Calculations on the band of the rock of CH2 bonded to C and Si (mixed with the rock of CH2 bonded to two C; one mode per cell) at the reacting site after the step O-H* + O-Si(nPr)Cl2* → (O)2Si(nPr)Cl* + HCl (earlier: Si(nPr)Cl3 binds at O-H and loses Cl as HCl) on amorphous SiO₂ surface model (OH coverage = 4.1 nm⁻²) (1.5 nm² cell) with r²SCAN+rVV10 (remark: such values missed their lab check in r2SCAN+rVV10; one small patch, and a learned potential made the glass; the product may have lower forms; less sure, as it couples to atoms that were held) yield a harmonic wavenumber of 677 cm-1 and a harmonic wavenumber with D in place of H of 522 cm-1.